| Crystal | Case | Functional | Remark | Result |
|---|---|---|---|---|
| a free-standing (001) film of 6 cation layers cut from monoclinic (P21/c) ZrO2 | with 3 H2O taken up on each face per 27 Å² cell | LDA on r2SCAN+rVV10 geometries | the same calculation in r2SCAN+rVV10 missed its lab check | E_surf (mean of both faces, relative to the crystal and free H2O at 0 K) -1.06 J m⁻²; ΔE per adsorbed H2O with respect to the clean film (negative when adsorption is favored) -1.621 eV |
| slab model of the tetragonal HfO2 (001) surface (P42/nmc, free-standing, 6 cation layers) | reference cell for hkl: 3.6 × 3.6 × 5.2 Å, O → NH substitutions per face: 1 per 25 Å² | one-shot HSE06 on r2SCAN+rVV10 orbitals and geometries | not checked against measurements; it may have no barrier to the lower form; only metastable | E_surf (mean of both faces, relative to the crystal and free NH3 and H2O at 0 K) 1.94 J m⁻²; E_form referenced to monoclinic P21/c bulk and free molecular NH3 and H2O at 0 K 668.1 meV per cation; reaction energy relative to the bare film per O replaced by NH, with NH3 consumed and H2O released (negative if favorable) 0.961 eV |